Crystal, System, Functional, Remark, Result
interstitial H near the interface of orthorhombic HfO2(100) on amorphous SiO2, "1.9 Å into the amorphous SiO2 from interface 1, bonded to 1 O at charge +1, bonded to 1 Si at charge -1, Fermi level at the VBM of orthorhombic HfO2, against H2 molecules", r2SCAN, one site in one model; its depth differs with its charge; not checked against measurements, E_form(q = -1) 3.40 eV
Al vacancy in the near-interface region of SiO2 on polar-face Al0.25Ga0.75N, "3.1 Å into the Al0.25Ga0.75N from interface 1, the metal face, (0001), of Al0.25Ga0.75N against SiO2, at a site bonded to 4 N, Fermi level at the VBM of Al0.25Ga0.75N, against fcc Al", HISS, one site in one model; the defect moves or rebonds away from this site; not converged with the cell's size; a hybrid's energy for a metal is a doubtful reference; not checked against measurements, E_form(q = +3) 6.07 eV
AlH(CH3)* on RuAl(100) (Al-terminated) with 13.0 F per nm² pre-adsorbed, lateral cell area: 1.07 nm², rev-vdW-DF2, "this method missed its lab check on clean surfaces; a bond is so stretched that an adsorbate may be little more than its pieces; the layer rearranges into a higher form than its reference, and a lower one may exist", formation energy relative to Al(s) and CH4(g) -2.81 eV
cyclo[C(CCH)CCHCHCH] on Rh(211) + 15.0 O/nm², lateral cell area: 1.07 nm², rev-vdW-DF2, this method missed its lab check on clean surfaces; the surface itself rearranges; the search may have missed a lower arrangement of the layer, formation energy ΔEf with respect to gaseous CH4 and H2 11.01 eV; change in E_ads with respect to the pristine surface (positive = less strongly bound) 4.58 eV
CH2OH adsorbed on CO-precovered Mo(110) with 7.1 CO per nm², lateral cell area: 1.12 nm², r²SCAN+rVV10//rev-vdW-DF2, the same calculation in rev-vdW-DF2 missed its lab check on clean surfaces, "ΔE_form with CH4, H2O and H2 gases as the energy reference 0.51 eV; change in E_ads with respect to the pristine surface (positive = less strongly bound) 0.04 eV"
atomic Cu on I-precovered (6.8 nm⁻²) Al-terminated θ-CuAl2(001), lateral cell area: 1.46 nm², optB88-vdW//rev-vdW-DF2, the same calculation in rev-vdW-DF2 missed its lab check on clean surfaces; the surface itself rearranges; an adsorbed atom has sunk below the surface; an adsorbed state may be short-lived, ΔEf (reference: Cu(s)) -0.22 eV; change in E_ads with respect to the pristine surface (positive = less strongly bound) -0.58 eV
interstitially incorporated H close to where an amorphous SiO2 film meets a single layer of MoS2, "0.4 Å into the monolayer MoS2 from interface 2, bonded to 1 O at charge +1, bonded to 1 S at charge -1, Fermi level at the VBM of monolayer MoS2, against H2 molecules", HISS, one site in one model; not checked against measurements, E_form(q = 0) 1.43 eV; E_form(q = -1) 3.31 eV
Al(EtCp)I adsorbed on Al-terminated NiAl(100), -, rev-vdW-DF2, "this method missed its lab check; an adsorbate's ring lies on the surface, and has nearly left its metal", "formation energy ΔEf with respect to solid aluminum and gaseous CH4, HI and H2 3.34 eV"
oxygen vacancy in amorphous Sn–Zn–O (Sn:Zn = 1:1), "mean over 3 sampled sites with 2 Sn + 2 Zn around O, Fermi level at the conduction band bottom, relative to ½O2", HSE06, a learned potential made the glass; not checked against measurements, "E_form, charge state +2 2.82 eV"
cyclo-C(CH2)CCCHCH(O) adsorbed on Ir(100), -, r²SCAN+rVV10//rev-vdW-DF2, the same calculation in rev-vdW-DF2 missed its lab check, "ΔE_form with CH4, H2O and H2 gases as the energy reference 7.07 eV"
interstitial O near the interface of ZrO2/SiO2 on Si(001), "0.6 Å into the Si from interface 1, the upper (001) face of Si against SiO2, bonded to 2 Si at charge 0, Fermi level at the VBM of Si, against O2 molecules", HSE06, one site in one model; the defect moves or rebonds away from this site; not converged with the cell's size; not checked against measurements, E_form(q = 0) -4.45 eV
Si vacancy near the interface of SiO2 on the polar faces of 4H-SiC (model 4), "6.4 Å into the 4H-SiC from interface 2, the C face, (000-1), of 4H-SiC against SiO2, at a site bonded to 4 C, Fermi level at the VBM of 4H-SiC, against Si", HISS, one site in one model; the defect moves or rebonds away from this site; not checked against measurements, E_form(q = +2) 4.18 eV; E_form(q = +1) 5.59 eV
a Si vacancy near the interface of Si3N4 on Si(111), "0.7 Å into the Si from interface 1, at a site bonded to 1 N + 3 Si, Fermi level at the VBM of Si, against Si", HISS, one site in one model; a nearby site is lower; a lower state of another sort isn't counted; not checked against measurements, E_form(q = 0) 4.38 eV; E_form(q = -1) 5.38 eV
Hf(NH2)Br4 on the mixed hafnium/nitrogen-terminated HfN (100) surface, -, r²SCAN+rVV10//rev-vdW-DF2, the same calculation in rev-vdW-DF2 missed its lab check, "formation energy ΔEf with respect to solid hafnium and gaseous HBr, NH3 and H2 -12.42 eV"
cyclo-C(CCH2)CCHCHCH/CoSi2(110) (Co/Si termination), -, r²SCAN+rVV10//rev-vdW-DF2, the same calculation in rev-vdW-DF2 missed its lab check, formation energy ΔEf with respect to gaseous CH4 and H2 8.30 eV
interstitial O atom in the vicinity of the a-HfO2/a-Al2O3 interface, "distance to interface 2 = 5.1 Å, in a-Al2O3, CN(O) = 2 at q = +2, CN(Al) = 3 at q = -2, EF - E_VBM(a-HfO2) = 0, μ referenced to O2 molecules", HSE06, one site in one model; the defect moves or rebonds away from this site; not checked against measurements, E_form(q = 0) 1.09 eV; E_form(q = -1) 3.16 eV